Within DFT (r2SCAN), an O atom (neighbours In at 2.02 Å (which has 4 O), Zn at 2.03 Å (4 O), Zn at 2.03 Å (4 O), Zn at 2.35 Å (4 O); 2.79 Å from the defect) at an O vacancy (charge +1; the missing O was bonded to 1 In and 3 Zn; nearest metals Zn at 1.9 Å, Zn at 1.9 Å, Zn at 2.5 Å, In at 2.6 Å and In at 3.3 Å) in amorphous In-Zn oxide (In:Zn = 1:3) (remark: not checked against measurements; a learned potential made the glass; it may ionize in a larger cell; this form is never the stable one in HSE06) is found to have a Fermi contact coupling A_iso of ¹⁷O of -60.3 MHz, a smallest-magnitude ¹⁷O A-tensor principal component of -53.0 MHz, an intermediate-magnitude principal value of the ¹⁷O hyperfine tensor of -53.4 MHz and a ¹⁷O hyperfine coupling A_zz (largest-magnitude principal value) of -74.6 MHz.